Calculated properties

CuTa (space group Pm-3m) / PET-OMat-S (machine-learned potential) / volume 15.1 Å³/atom
BeHg3S4 (space group R3m) / r2SCAN meta-GGA / volume 23.0 Å³/atom